tetragonal HgCu₂Au (space group I4̄m2); PBEsol; lowest Γ-point phonon frequency excluding acoustic modes (imaginary reported as negative): 83.54 cm^-1
cubic NbTa₃Na₄O₁₂ (space group Im3̄m); r2SCAN; ΔHf: -2.87 eV atom⁻¹
GeBi2Sb2S7 (space group P3m1); SCAN; calculated smallest valence-to-conduction band gap at the same k-point: 0.705 eV
PtCoNi (space group P3m1); PBEsol+SOC; total magnetic moment per atom: 0.92 μB/atom